Simulation summary

the reaction RuO(EtCp)* → Ru(EtCp)* + O* on Ru(10-11) was studied in rev-vdW-DF2 (remark: this method puts whole depositions too far uphill), where its reaction energy (each species adsorbed separately) equals -0.52 eV.